Computed values

## non-crystalline InGaZnO₄ formed by cooling at 270 kelvin per picosecond, Zn atom (neighbours O at 1.90, 1.97 and 2.10 Å; H at 1.62 Å; nearest metal Zn at 2.83 Å; 1.62 Å from the defect) at an O vacancy holding two H (charge 0; as two H on metals; the missing O was bonded to 3 Zn; nearest metals Zn at 1.6 Å, Zn at 2.1 Å, Zn at 2.3 Å, Zn at 3.1 Å and In at 3.7 Å)
r2SCAN ΔSCF results
remark: not checked against measurements; a learned potential made the glass
EB(Zn 2p) − ⟨EB(Zn 2p, defect-free film)⟩: 0.10 eV